DFT results

| Crystal | Case | Theory | Remark | log10 of the uptake rate on TiN(100) over that on Si₃N₄ at 250 °C |
|---|---|---|---|---|
| bare TiN(100) versus amorphous Si3N4 with 4.3 NH2 and 4.3 NH per nm² | initial uptake of (2,4-dimethylpentadienyl)(ethylcyclopentadienyl)ruthenium after the inhibitor bis(dimethylamino)dimethylsilane (100 Pa; a layer with a one-molecule gap in each cell wherever it stays), precursor at 10 Pa | transition-state theory on r2SCAN+rVV10 (no better than guessing on published processes) | this method missed its lab check on sticking probabilities; first steps on ideal surfaces, not a film's selectivity; one patch of a glass that a learned potential made; the slab has a lower form; this approach missed its lab check on selectivity; uptake on Si3N4 may be too low; uptake on TiN(100) is rough | -3.0 |